At the r²SCAN+rVV10 level, methanol adsorbed on clean ZrN(100) (coverage 0.73 × 10¹⁴ cm⁻², molecular state) (remark: the program warned about an electronic state) shows a shortest bond from adsorbate O to surface Zr of 2.38 Å, a largest change in C-O bond length on adsorption of 0.015 Å, a largest change in O-H bond length on adsorption of 0.011 Å and a largest change in C-H bond length on adsorption of -0.004 Å.